amorphous In-Zn oxide (In:Zn = 1:3), O atom (bonded to 4 Zn; 2.88 Å from the defect) at interstitial H (charge -1; as a hydroxyl; nearest metals Zn at 2.3 Å, Zn at 2.5 Å, Zn at 2.7 Å, In at 2.7 Å and In at 2.7 Å) by LAK on r2SCAN geometries (remark: such values missed their lab check; a learned potential made the glass; it may ionize in a larger cell; metals trap two of the electrons, and in HSE06 such forms are almost never as stable as charge +1) -> C_Q (e²qQ/h) of ¹⁷O 2.33 MHz
Al(CH3)3* on Al3Ti(110) (Al-terminated) with 15.0 F per nm² pre-adsorbed, 1.4 nm² of surface per periodic cell by optB88-vdW//rev-vdW-DF2 (remark: the same calculation in rev-vdW-DF2 missed its lab check on clean surfaces; the surface itself rearranges; an adsorbed state may be short-lived; the layer has a lower arrangement that the search missed; may include a further rebuilding of the surface; it binds differently on the clean surface) -> adsorption energy penalty vs. the clean surface (positive = weaker binding) 0.02 eV
bare TiN (100) substrate, surface Ti atom (bonded to 5 N, and to Si of the adsorbate; level with the adsorbate-free surface's top heavy atom) beside the adsorbed product of the step SiH2I2 → SiH2I* + I*, adsorbed at a surface density of 0.86 × 10¹⁴ per cm² by RPBE ΔSCF on r2SCAN+rVV10 geometries (remark: its lab check passed, but had no case like this; the program warned about the relaxation's electronic state; its calibration, in a metal, may not carry over; the product may have lower forms) -> binding energy of the Ti 2p3/2 photoemission line (zero at the Fermi level, calibrated using one measured line) 454.82 eV
amorphous oxide of Ga and Zn in the atomic ratio 2:1, O atom (bonded to 1 Ga and 2 Zn; 2.39 Å from the defect) at an O vacancy holding one H (charge -1; as H on metal; the missing O was bonded to 2 Ga and 2 Zn; nearest metals Ga at 1.6 Å, Ga at 2.1 Å, Zn at 2.4 Å, Zn at 3.3 Å and Zn at 3.4 Å) by r²SCAN (remark: not checked against measurements; a learned potential made the glass; metals trap two of the electrons; includes a lasting rearrangement of the glass; without the cell's charged background, about 0.2 eV higher per unit of positive charge; with the core hole its sign may differ) -> ΔEB(O 1s, initial state) with respect to the pristine-film O average -0.14 eV, initial-state O 1s core-level binding energy shift relative to the same atom in the defect-free structure 0.45 eV
bare Mo(110), C atom (in C8H20N2Si; bonded to 2 H, N and C; C-N 1.46 Å, C-C 1.52 Å; one of 2 alike) of reacted SiH2(NEt2)2 (split into C8H21N2Si (on Mo) and H (on Mo)), coverage 0.65 per nm² by r2SCAN ΔSCF on r2SCAN+rVV10 geometries (remark: its lab check passed, but had no case like this; other products may be lower) -> binding energy of the C 1s photoemission line (zero at the Fermi level, calibrated using one measured line) 285.64 eV
Cu(100) (clean surface), surface Cu atom (bonded to H and 8 Cu; level with the adsorbate-free surface's top heavy atom; one of 3 alike) beside reacted GeH4 (split into GeH3 (on Cu) and H (on Cu)), adsorbed at a surface density of 0.99 × 10¹⁴ per cm² by PBEsol ΔSCF on r2SCAN+rVV10 geometries (remark: its lab check passed, but had no case like this; other products may be lower) -> binding energy of the Cu 2p3/2 photoemission line (zero at the Fermi level, calibrated using one measured line) 932.62 eV, Cu 2p3/2 CLS relative to the substrate component -0.19 eV
bixbyite In2O3 in Ia-3, C on O's site next to interstitial H, net spin 1 μB at charge +2 and 0 μB at charge +1 by r²SCAN (remark: it has rearranged away from the named sites; one charge is never the lowest (negative U); such values missed their lab check) -> E(q = +2, Req of q = +1) − E(q = +2, Req of q = +2) 0.89 eV, Huang–Rhys factor in charge state +2, starting from the geometry of charge state +1 27, effective vibrational quantum ħΩ at charge +2 along the generalized coordinate Q between charge states +2 and +1 28 meV, effective vibrational quantum ħΩ at charge +1 along the generalized coordinate Q between charge states +2 and +1 29 meV
a-GeO2, reaction Ge-O + NH3 → Ge-NH2 + H-O of one molecule with one Ge-O bond, one chosen typical bond, 1.76 Å, Ge under attack bonded to O at 1.74, 1.75, 1.76, 1.77 Å, leaving O with 2 Ge inclined 126° to the bond by transition-state theory on r2SCAN+rVV10 (remark: not checked against measurements; a learned potential made the glass; other bonds change too; the highest of 2 saddles; rough, as the saddle's unstable mode wasn't resolved; the attacked bond doesn't fully break; a higher saddle may lie on the way; no tunnelling or back reaction) -> common logarithm of the rate per bond in s⁻¹ at sorption equilibrium with 1 bar of gas at 400 °C -1.7, common logarithm of the rate per bond in s⁻¹ at sorption equilibrium with 1 bar of gas at 900 °C 1.2
monoclinic ZrO2 in P21/c, Ga on Zr's site next to Ge on Zr's site, charge -1, atom: Ge with 6 O at 1.87 to 2.28 Å, part of the defect by r2SCAN ΔSCF (remark: such values missed their lab check) -> Ge 2p XPS chemical shift vs. Ge on the Zr site (q = 0) -0.22 eV, initial-state term of ΔEB(Ge 2p) (reference: Ge on the Zr site, defect charge 0) -0.24 eV, final-state contribution to the Ge 2p core-level shift relative to Ge on the Zr site in charge state 0 0.02 eV
AlH(CH3) adsorbed on Al/Sc-terminated Al3Sc(111) precovered with 2.5 (MeCp) per nm², 2.03 nm² of surface per periodic cell by optB88-vdW//rev-vdW-DF2 (remark: the same calculation in rev-vdW-DF2 missed its lab check on clean surfaces; the surface itself rearranges; may include a further rebuilding of the surface) -> energy of formation from Al(s) and CH4(g) -0.30 eV
a-WO3, reaction W-O + H2S → W-SH + H-O of one molecule with one W-O bond, at one 1.7 Å bond picked for a low product, with the attacked W bonded to 4 O, and the leaving O to 1 W by PBE0-D3(BJ) on r2SCAN+rVV10 geometries (remark: barely checked against measurements; a learned potential made the glass; other bonds change too; its cells are open ones, with large voids; probably about 0.2 eV too low, to judge by coupled cluster on molecules; the search is unsure in glasses with a metal; the attacked bond doesn't fully break) -> activation energy relative to the molecule's lowest-energy state next to the bond 0.78 eV
the aqueous cleavage of the Ti-N bond of Ti(OH)3-NHTi(OH)3 (a cluster model of the oxidised surface of a nitride of Ti) by HO2⁻ (keeping its O-O bond), 3 further explicit waters, etchant at 1 mol/L, a path on which the metal first binds the new group by PBE0-D3(BJ)/SMD//B3LYP-D4 (remark: this method missed its lab check; the change with temperature is unreliable; the metal has fewer neighbors than in many solids, so may react far more easily than its film; the metal may hold too few waters; ωB97M-V's barriers on metals are below measured ones; forms with a further bridge, which can be much lower, were left out) -> log₁₀(k_TST/s⁻¹) per bond (80 °C, [etchant] = 1 M) 9.5
gaseous AsO2Br, name: bromodioxoarsenic by G0W0@ωB97X-D3(BJ)//ωB97X-D3(BJ) -> vertical ionization energy from occupied level 7 (counted from the HOMO, degenerate levels as one) 14.7 eV, vertical ionization energy from occupied level 8 (counted from the HOMO, degenerate levels as one) 15.3 eV, vertical ionization energy from occupied level 9 (counted from the HOMO, degenerate levels as one) 19.1 eV
Na on W's site in amorphous W50Si20N30, mean over sites by RPBE on r2SCAN geometries (remark: not checked against measurements; a learned potential made the glass; some hops differ from the host atom's; only 2 sites gave a value; sites were chosen for an easy hop of the host's atom) -> energy gained on bringing a W vacancy from far away to a neighbouring site 0.52 eV
sulfur on the oxygen site near the a-HfO2/1L-MoS2 interface, 1.4 Å into the amorphous HfO2 from interface 2, at a site bonded to 4 Hf, Fermi level at the VBM of monolayer MoS2, against orthorhombic S8 and O2 molecules by HISS (remark: one site in one model; includes a wider rearrangement of the stack; not checked against measurements) -> E_f (q = +1) 3.11 eV, E_f (q = 0) 4.26 eV
reaction Hf(cyclo[C(CH2)CHCHCHCH])(CH3O)(MeCp)(CH3)* → Hf(CH3O)(MeCp)(CH3)* + cyclo[C(CH2)CHCHCHCH]* on Hf/N-terminated HfN(100) by rev-vdW-DF2 (remark: this method puts whole depositions too far uphill; an adsorbate's ring lies on the surface, and has nearly left its metal) -> ΔEr (each adsorbed species calculated separately) -0.11 eV
ferroelectric LiNbO3 in R3c, no. 161, K_Nb center by HSE06 -> distance between K and its nearest neighbor O in the +4 charge state 2.54 Å, distance of the K atom from the lattice site, charge +4 0.49 Å, distance between K and its nearest neighbor O in the +2 charge state 2.58 Å, distance of the K atom from the lattice site, charge +2 0.41 Å, distance between K and its nearest neighbor O in the 0 charge state 2.39 Å, distance of the K atom from the lattice site, charge 0 0.44 Å
alpha-Ga2O3, Si_i center, BTE-RTA, T = 300 K, q = +4, n_def = 1e20 cm⁻³, carrier-phonon scattering not included by PBEsol (partly with r2SCAN force constants) + T-matrix and Boltzmann transport (remark: the same calculation in r2SCAN missed its lab check on dopants that give free carriers; the defect's scattering is probably a little low) -> phonon frequency f_50 at 50% of the accumulated κph 2.1 THz, phonon mean free path (MFP) at which cumulative κ reaches 50% of the total 61 nm
unmodified rhenium (0001), ordered monolayer of the thiol C6H6S (R-SH → RS* + ½ H2, R = phenyl) by r2SCAN+rVV10 on rev-vdW-DF2 geometries (remark: not checked against measurements; a small difference, which magnifies errors) -> grafting energy per additional molecule between grafting densities of 4.36 and 5.08 nm⁻² (negative = favourable) -2.3 eV
Ru2Al3 in I4/mmm, no. 139, V_Ru–Br complex by r²SCAN (remark: not checked against measurements; the small cell strains the interstitial, raising its energy) -> log₁₀(N_vac/N_host) for a trapped Br fraction of 0.5 at T = 100 °C -61.3, log₁₀(N_vac/N_host) for a trapped Br fraction of 0.5 at T = 400 °C -34.3, log₁₀(N_vac/N_host) for a trapped Br fraction of 0.5 at T = 800 °C -21.7
Ir(111) (clean surface), C atom (in CO; bonded to O, and to Ir of the surface) of reacted Co(CO)3(NO) (split into C2CoNO3 (on Ir) and CO (on Ir)), adsorbed at a surface density of 0.98 × 10¹⁴ per cm² by r2SCAN ΔSCF on r2SCAN+rVV10 geometries (remark: not checked against measurements; other products may be lower) -> C 1s BE shift (adsorbate-free surface WF added, ref. C bound to O and Co in Co(CO)3(NO) gas) -2.16 eV, initial-state part of the C 1s shift (relative to C bonded to O and Co in gaseous Co(CO)3(NO), after adding the adsorbate-free surface's work function) 0.63 eV, final-state (screening) part of the C 1s shift (relative to C bonded to O and Co in gaseous Co(CO)3(NO), after adding the adsorbate-free surface's work function) -2.79 eV
ZnF2 adsorbed on the Pt(111) surface by detailed balance with unit sticking on optB88-vdW//rev-vdW-DF2 (remark: the same calculation in rev-vdW-DF2 missed its lab check on binding energies) -> log10 of the thermal desorption rate constant k_des in s⁻¹ at 200 °C 3.3, log10 of the thermal desorption rate constant k_des in s⁻¹ at 300 °C 5.2, log10 of the thermal desorption rate constant k_des in s⁻¹ at 400 °C 6.6
gas-phase ion-pair formation e⁻ + ReO2(NMe2) → ReO2⁻ + NMe2⁺ (rearranged) + e⁻ by r2SCAN-D4//ωB97X-D3(BJ) (remark: not checked against measurements) -> thermodynamic energy threshold E_thr at 0 K 8.05 eV
amorphous In-Ga oxide (In:Ga = 2:1), O atom (neighbours Ga at 2.02 Å (which has 5 O), Ga at 2.02 Å (5 O), In at 2.11 Å (5 O), In at 2.36 Å (6 O); 3.03 Å from the defect) at an O vacancy (charge 0; the missing O was bonded to 2 In and 2 Ga; nearest metals In at 1.8 Å, Ga at 1.8 Å, In at 2.1 Å, Ga at 2.3 Å and Ga at 3.7 Å) by HSE06 ΔSCF on r2SCAN geometries (remark: not checked against measurements; a learned potential made the glass) -> O 1s XPS binding energy shift vs. the mean over O atoms in the defect-free film -0.12 eV
amorphous oxide of In and Zn in the atomic ratio 1:5, Zn atom (bonded to 4 O at 1.97 to 2.00 Å), quenched, defect-free, sample ID 6 by LAK on r2SCAN geometries (remark: such values missed their lab check; a learned potential made the glass) -> zinc-67 quadrupolar coupling C_Q 8.5 MHz
alpha-Al2O3, Ru_i center, charge +1, spin 1/2, about Ci symmetry, nucleus: O with 4 Al at 1.86 to 2.06 Å and 1 Ru at 2.23 Å, 2.23 Å from the atom with the most spin, mean of 2 alike by DD-PBE0 on HSE06 geometries -> isotropic ¹⁷O HFCC -100 MHz, anisotropic ¹⁷O hyperfine coupling constant b (A∥ = a + 2b) -16.4 MHz, spin density integrated over the atom's Voronoi cell 0.101 electrons
unmodified aluminum (111), ordered monolayer of the phosphonic acid C8H19O3P (R-PO(OH)2 → RPO3* + H2, R = octyl), molecules packed at 3.63 per nm², 1 to a cell by BEEF-vdW on rev-vdW-DF2 geometries (remark: not checked against measurements; a thicker slab binds a little more weakly) -> ΔE_rxn per molecule (vs uncoated surface + gas, negative if favourable) -3.58 eV
bilayer of BiTeBr (Te-Bi-Br from the bottom) on BiTeBr (Br-Bi-Te from the bottom) sliding from AcB CaB to AcB AbC stacking, site letters run upward through the stack, cations lowercase and anions uppercase by LDA (remark: not checked against measurements) -> single-layer 2D elastic constant C11 30.6 N/m, single-layer 2D elastic constant C12 8.3 N/m
zinc-blende SiGe, (P_Ge + Sb_Si) complex, an ordered alloy, charge +1, spin 1/2, about C3v symmetry, nucleus: Ge with 3 Si at 2.38 to 2.39 Å and 1 Sb at 2.61 Å, 4.43 Å from the atom with the most spin, mean of 3 alike by PBEsol on HSE06 geometries -> spin density integrated over the atom's Voronoi cell 0.040 electrons
the aqueous oxidation of the Si-Si bond of SiF-Si at a corner of a ten-atom cage cut from silicon and capped with H, as on a (111) face (a cluster model of silicon) by HO2⁻, 3 further explicit waters, etchant at 1 mol/L, multistep oxidation by ωB97M-V/SMD//B3LYP-D4 (remark: this method missed its lab check) -> gas-phase electronic contribution to the activation free energy at 25 °C 39.7 kJ/mol, continuum solvation term of the activation Gibbs energy ΔG‡ at 25 °C 15.9 kJ/mol, ZPE contribution to ΔG‡ at 25 °C -3.0 kJ/mol, thermal correction to ΔH‡ at 25 °C (ZPE not included) -0.5 kJ/mol, ΔG‡ − ΔH‡ at 25 °C (entropic term, −TΔS‡) -0.1 kJ/mol
Hf0.5Zr0.5O2, tetragonal, S.G. P42/nmc, cation sites 3.12% Y and 3.12% P, σ = 0, single SQS configuration, Hf15Zr15YPO64 by HSE06 (remark: the same calculation in r2SCAN+rVV10 missed its lab check; linear only in small fields; functionals disagree widely) -> average low-frequency dielectric constant at constant strain 77.9, smallest eigenvalue of the static εr tensor at zero strain change 23.6, ε2^S (static, ε1^S ≤ ε2^S ≤ ε3^S, principal values) 54.6, maximum principal static dielectric constant, strain-clamped 155.5
α-quartz SiO2, (S_O + Zr_Si) complex, total spin moment of 1 μB in the -1 charge state and 0 μB in the -2 charge state by HSE06 (remark: it has rearranged away from the named sites; a lower electronic state was found; one vibration describes it poorly; such values missed their lab check) -> Huang–Rhys factor in charge state -1, starting from the geometry of charge state -2 110, effective vibrational quantum ħΩ at charge -1 along the generalized coordinate Q between charge states -1 and -2 18 meV, Huang–Rhys factor in charge state -2, starting from the geometry of charge state -1 76, effective vibrational quantum ħΩ at charge -2 along the generalized coordinate Q between charge states -1 and -2 27 meV, full width at half maximum of the emission band at 0 K for hole capture at charge -2 0.60 eV